Computed values

We ran r²SCAN on Ca1 In4 La1 Pt2 (Amm2) and found that its nearest-neighbour Pt–In distance is 2.76 Å, its nearest-neighbour Ca–Pt distance is 3.00 Å and its nearest-neighbour La–Pt distance is 3.00 Å.